| compound | space group | theory | net moment [μB/atom] |
|---|---|---|---|
| monoclinic Cu12Mo3O16(SO4)5 | No. 6 | r²SCAN+U | 0.00 |
| AcMn3Cr4O12 | Im-3 | r²SCAN+U | 0.00 |
| orthorhombic Ba3Zn | No. 63 | r²SCAN+rVV10 | 0.18 |
| HfNi15 | P4/mmm | r²SCAN | 0.58 |